At the r²SCAN level, oxygen vacancy with incorporated nitrogen near the interface between amorphous Al2O3 and the amorphous InGaZnO4 beneath it (a-Al2O3 side of interface 1, d = 1.2 Å) (remark: one site in one model; includes a wider rearrangement of the stack; a lower structure may be missing; not checked against measurements) shows a passivation reaction energy (negative if exothermic) exchanging atoms with N2 molecules (Fermi level at mid-gap of amorphous InGaZnO4) of 3.06 eV and a passivation reaction energy (negative if exothermic) from NH3, releasing 3/2 H2 (Fermi level at mid-gap of amorphous InGaZnO4) of 4.05 eV.

According to r²SCAN, oxygen vacancy with incorporated nitrogen near the interface between amorphous HfO2 and the amorphous InGa3Zn2O8 beneath it (a-InGa3Zn2O8 side of interface 1, d = 0.7 Å) (remark: one site in one model; a nearby site is lower; a lower state of another sort isn't counted; a lower structure may be missing; includes a wider rearrangement of the stack; not checked against measurements) has a passivation reaction energy (negative if exothermic) exchanging atoms with N2 molecules (Fermi level at mid-gap of amorphous InGa3Zn2O8) of 0.81 eV and a passivation reaction energy (negative if exothermic) from NH3, releasing 3/2 H2 (Fermi level at mid-gap of amorphous InGa3Zn2O8) of 1.80 eV.

At the r²SCAN level, O vacancy with added N near the amorphous SiO2/amorphous InGaZnO4 interface (model 2) (a-InGaZnO4 side of interface 2, d = 1.3 Å) (remark: one site in one model; a lower structure may be missing; includes a wider rearrangement of the stack; not checked against measurements) shows a passivation reaction energy (negative if exothermic) exchanging atoms with N2 molecules (Fermi level at mid-gap of amorphous InGaZnO4) of 2.30 eV and a passivation reaction energy (negative if exothermic) from NH3, releasing 3/2 H2 (Fermi level at mid-gap of amorphous InGaZnO4) of 3.29 eV.

At the HISS level, an O vacancy with added N near the interface of amorphous Al2O3 on amorphous InGa3Zn2O8 (1.2 Å into the amorphous Al2O3 from interface 1) (remark: one site in one model; a nearby site is lower; a lower state of another sort isn't counted; includes a wider rearrangement of the stack; a lower structure may be missing; not checked against measurements) shows a passivation reaction energy (negative if exothermic) exchanging atoms with N2 molecules (Fermi level at mid-gap of amorphous InGa3Zn2O8) of 2.63 eV and a passivation reaction energy (negative if exothermic) from NH3, releasing 3/2 H2 (Fermi level at mid-gap of amorphous InGa3Zn2O8) of 3.86 eV.